Simulation summary

Formula & Space group & System & Theory & Remark & Result \\
\hline
one Ar atom on free-standing graphene with a divacancy whose 4 rim atoms are replaced by N & - & - & transition-state theory on r2SCAN+rVV10 & not checked against measurements; rough, by a factor of ten or more; no tunnelling & log10(rate/s⁻¹) for single-pore barrier crossing from the gas (p = 1 bar, T = 25 °C) -104.8; log10(prefactor/s⁻¹) for single-pore barrier crossing from the gas (p = 1 bar, T = 25 °C) 5.3; log10(rate/s⁻¹) for single-pore barrier crossing from the gas (p = 1 bar, T = 400 °C) -43.2; log10(prefactor/s⁻¹) for single-pore barrier crossing from the gas (p = 1 bar, T = 400 °C) 5.5 \\
amorphous SiO2 with 4.1 OH per nm² & - & etch step (*O)2SiF2 + CHF3(g) → (*O)SiF3 + *OCHF2 (CHF3 breaking the Si-O back bond; once the site has reacted with 1 HF), at the Si that starts bonded to F at 1.57, F at 1.58, O at 1.60 and O at 1.61 Å, whose 1.61 Å bond breaks, 1.45 nm² cell & transition-state theory on HSE06-D3(BJ)//r2SCAN+rVV10 with a ωB97M-V cluster correction & r2SCAN+rVV10 missed its lab check on barriers; one patch of a glass that a learned potential made; one site of one small amorphous model; the saddle may be that of another motion; the surface is metastable, as it has a lower form & log10 of the forward rate per vacant site (s⁻¹) from the gas at a reactant partial pressure of 1 Torr and 25 °C -35.7; log10 of the forward rate per vacant site (s⁻¹) from the gas at a reactant partial pressure of 1 Torr and 250 °C -19.8; log10 of the forward rate per vacant site (s⁻¹) from the gas at a reactant partial pressure of 1 Torr and 600 °C -11.1; log10 of the forward rate constant (s⁻¹) at 25 °C, starting from the adsorbed reactant -30.1; log10 of the forward rate constant (s⁻¹) at 250 °C, starting from the adsorbed reactant -12.3; log10 of the forward rate constant (s⁻¹) at 600 °C, starting from the adsorbed reactant -2.8 \\
amorphous In-Ga-Zn-O (In:Ga:Zn = 2:2:1) & - & In atom (bonded to 6 O; 2.75 Å from the defect) at interstitial H (charge +1; as a hydroxyl; nearest metals Zn at 2.3 Å, In at 2.5 Å, Zn at 2.6 Å, In at 2.6 Å and In at 2.8 Å) & HSE06 on r2SCAN geometries & such values missed their lab check, which had only other elements; a learned potential made the glass & ¹¹⁵In quadrupolar coupling constant C_Q -200 MHz \\
hexagonal ScZn₂ & P6₃/mmc & - & RPBE//rev-vdW-DF2 & not checked against measurements & harmonic formation enthalpy at 298 K -0.329 eV atom⁻¹ \\
surface reaction CH₃* + O* ⟶ CH₂* + OH* on the Mo(321) slab & - & - & rev-vdW-DF2 & this method missed its lab check & activation barrier with respect to the separately adsorbed reactants 1.42 eV \\
cubic IrAl & Pm-3m & freestanding 1.06-nm-thick (110)-oriented thin film, thickness: 5 atomic layers, top-side adsorbate: ordered Cl at 7.9 atoms/nm², temperature: 300 K, transport direction: [001] & RPBE on rescaled r2SCAN geometries & not checked against measurements; the adsorbed atoms are so close that they probably repel and overlap & G_ball/W 9.14 G₀/nm; area-specific ballistic conductance G_bal/A 0.661 ×10¹⁵ S/m²; ratio of ballistic conductance per cross-sectional area to that of the bulk 1.92; CRTA conductivity divided by the bulk value at identical τ 1.74; ballistic conductance relative to the clean film along the same crystal direction 0.851 \\
RuH(PF₂)(PF₃)* → RuH(PF₂)* + PF₃* on Ru(0001) & - & - & rev-vdW-DF2 & this method puts whole depositions too far uphill & ΔE_rxn (species adsorbed separately) -0.18 eV \\
the gas-phase dissociative electron attachment e⁻ + B(GeH3)Cl2 → B(GeH3)Cl + Cl⁻ & - & - & ωB97M-V//ωB97X-D3(BJ) & not checked against measurements & reaction threshold energy from thermochemistry at 0 K 1.58 eV \\
a-TiO₂ with a surface OH coverage of 4.1 per nm² & - & tetrakis(dimethylamido)titanium adsorbed on a full inhibitor layer of butanethiol (bound by BuSH + OH* → C4H9S* + H2O; 2.7 per nm²), 1.46 nm² of surface per supercell & optB88-vdW//r2SCAN+rVV10 & not checked against measurements; one patch of a glass that a learned potential made & molecular adsorption energy, E(surface + molecule) − E(surface) − E(molecule) -1.71 eV \\
aluminum nitride & - & defect pair of an Al vacancy and Hf replacing Al, minimum-energy geometry along the jump path & PBEsol & a rival form or path lies close; not checked against measurements & ΔV_rel (q = -2, EF = EV) 8.8 Å3; relaxation volume in charge state -2 with the Fermi level at the conduction band minimum -4.4 Å3 \\
tetragonal ZrO₂ (P42/nmc) doped with nitrogen on 3.12% of the anion sites, charge-balanced by oxygen vacancies on 1.56% of the O sites & - & in-plane lattice fixed to that of the (001)-oriented polar phase under -2% biaxial strain, own lowest-energy orientation, Zr₃₂O₆₁N₂ supercell & r2SCAN+rVV10 & not checked against measurements & minimum pseudocubic lattice parameter 4.963 Å; intermediate axis length of the pseudocubic unit cell 5.161 Å; longest pseudocubic lattice parameter 5.201 Å \\
an extra Cl atom in amorphous Ta4N5 & - & in one cell, at the most stable site, with nearby atoms Ta 2.52, Ta 2.54, N 2.65, N 2.65, N 2.73, Ta 2.73, Ta 2.96, Ta 3.17, Ta 3.20 Å away & r2SCAN & a most stable site has a host atom moved to another place, and a lower one may have been missed; a learned potential made the glass & ω_min of the three Cl vibrational modes in the frozen-host approximation 179 1/cm; second-highest of the three vibrational frequencies of Cl in the frozen host 299 1/cm; ω_max of the three Cl vibrational modes in the frozen-host approximation 330 1/cm \\
a shorted capacitor of wurtzite AlN (0001) between B-ended TiB2(0001) electrodes & - & 8 cation planes thick, AlB2-type TiB2 strained to fit the film, abrupt single-domain model & LDA on r2SCAN+rVV10 geometries & the same calculation in HSE06 missed its lab check & electron Schottky barrier height with polarization pointing away from the interface 1.74 eV; electron Schottky barrier height with polarization pointing toward the interface 2.90 eV; hole barrier Φh at the interface with negative bound polarization charge 2.61 eV; hole SBH at the interface on the head side of the polarization vector 1.46 eV \\
isolated HfO₂(110) slab of 2 cation layers cleaved from the bulk polar orthorhombic Pmn21 phase & - & Miller indices referred to a 3.4 × 5.1 × 3.8 Å cell, clean surface & r2SCAN+rVV10 & not checked against measurements; the k-mesh can miss a band edge & ionisation energy (mean of both faces) 6.76 eV; average electron affinity (EA) of the top and bottom surfaces 2.43 eV; calculated energy band gap (counting any surface states) 4.33 eV \\
monoclinic ZrO₂, space group P21/c, doped with bismuth (18.8% of cation sites) and containing 4.69% compensating oxygen vacancies & - & unstressed, disorder represented by a single Zr₂₆Bi₆O₆₁ quasirandom cell & r2SCAN+rVV10 & - & Bi effective coordination number 5.6; average length of bonds to Bi 2.273 Å; Zr effective coordination number 6.5; average length of bonds to Zr 2.144 Å; O effective coordination number 3.3; average length of bonds to O 2.160 Å \\
Si₂₇C₁₈O₄₅H₅₄ model of porous organosilicate glass (SiCOH) with two methyls for every three silicon atoms & - & one Ar atom, at the minimum-energy site of one simulation cell, centre 2.95 Å from the closest atom of the guest-free glass, closest contact Ar···H = 2.99 Å & rev-vdW-DF2 on r2SCAN+rVV10 geometries & not checked against measurements; the glass is a bond-switching model & ΔE_sol (free gas → dissolved state, negative if exothermic) -0.18 eV \\
monoclinic HfO₂, space group P21/c, doped with erbium (6.25% of cation sites) and containing 1.56% compensating oxygen vacancies & - & unstressed, disorder represented by a single Hf₃₀Er₂O₆₃ quasirandom cell & PBEsol & not checked against measurements & one third of the trace of the optical dielectric tensor 4.87 \\
lone Cu adatom on the Sb-alloyed Ta(110) surface, with Sb in 25% of top-layer sites & - & - & r2SCAN+rVV10 & probably depends on the cell's size; the added element's arrangement is assumed & shortest interatomic distance to Ta at the equilibrium adsorption site (lowest in energy) 2.60 Å; adatom z coordinate at its ground-state site, with the clean surface's topmost atom at z = 0 1.35 Å; Bader charge at the lowest-energy site -0.42 e; adatom local spin magnetic moment, magnitude, by Hirshfeld analysis at the energetically most favourable site 0.00 μB \\
isolated Al⁰–I⁰ atom pair & - & lowest electronic state obtained, classical binary collision, repulsive part of the potential only, energy in the centre-of-mass frame & scalar-relativistic CCSD(T) & not checked against measurements & cross section for momentum transfer at an energy of 100 eV 4.20 Å²; cross section for momentum transfer at an energy of 300 eV 2.42 Å² \\
W (110), bare & - & reaction benzotriazole → C6H5N3* (with its ring open), in-plane cell area 1.13 nm², pressure of the gas 10 Pa & transition-state theory on rev-vdW-DF2//r2SCAN+rVV10 & this method missed its lab check on sticking probabilities & activation energy for reaction out of the adsorbed state from the Arrhenius equation at 250 °C 0.06 eV; log10 of the rate constant from the adsorbed state in s⁻¹ at 250 °C 12.7; decadic logarithm of the reverse reaction rate constant, k in s⁻¹, at 250 °C 3.3; log10 of the reactive sticking coefficient at 250 °C 0.0 \\
cubic Al₂Sc & Fd-3m & Sc vacancy & RPBE & the same calculation in r2SCAN missed its lab check on diffusion in compounds & effective energy of formation of the defect at 300 °C, stoichiometric crystal 1.83 eV \\
magnesium oxide & - & N replacing O, lowest-energy structure taken separately for each charge & HSE06 & the supercell may bias an open shell's anisotropy; not checked against measurements & P_min (q = 0), lowest principal value of the elastic dipole tensor Pij (P > 0 for expansion) -0.8 eV; median of the three elastic dipole tensor eigenvalues for the defect with charge 0 (positive when the crystal tends to expand) 5.2 eV; largest principal value of the elastic dipole tensor in charge state 0 (positive for lattice expansion) 5.2 eV \\
zinc blende ZnO co-doped with 4.17% Na and 4.17% Sc on the cation sites & - & unstressed, disorder represented by a single Zn₄₄Na₂Sc₂O₄₈ quasirandom cell & PBEsol & not checked against measurements & ΔE vs. wurtzite (B4) 26.3 meV per formula unit \\
amorphous In-Ga-Zn-O (In:Ga:Zn = 2:1:2) & - & Zn atom (bonded to 4 O; 3.50 Å from the defect) at an O vacancy holding one H (charge +1; as H on metal; the missing O was bonded to 2 In and 2 Zn; nearest metals Zn at 1.8 Å, Zn at 1.9 Å, In at 2.2 Å, In at 2.6 Å and Ga at 3.4 Å) & LAK on r2SCAN geometries & such values missed their lab check; a learned potential made the glass & ⁶⁷Zn quadrupole coupling C_Q (eQV_zz/h) 17.4 MHz \\